| compound | system | theory | remark | harmonic wavenumber of the guest with the glass held still (highest mode) [cm-1] | harmonic wavenumber of the guest with the glass held still (2nd highest mode) [cm-1] | harmonic wavenumber of the guest with the glass held still (3rd highest mode) [cm-1] | harmonic wavenumber of the guest with the glass held still (4th highest mode) [cm-1] | harmonic wavenumber of the guest with the glass held still (5th highest mode) [cm-1] | harmonic wavenumber of the guest with the glass held still (6th highest mode) [cm-1] |
|---|---|---|---|---|---|---|---|---|---|
| amorphous SiO2 structure of typical density obtained via bond-switching moves | one NO molecule, at rest in the lowest-energy site of one cell, centered 3.1 Å from the nearest atom of the pristine glass, shortest O–O contact 2.92 Å | r2SCAN+rVV10 | the glass is a bond-switching model; the search can miss sites where the gas takes an electron or reacts | 1980 | 120 | 110 | 80 | 70 | 60 |